DFT results

CsPbRbS4Zn2 in No. 8 was studied in rSCAN (remark: doubtful: it includes the strain energy of another functional's geometry), where its energy of mixing from Cs2PbZn2S4 and Rb2PbZn2S4 in the C2/m structure equals 2.672 meV/atom.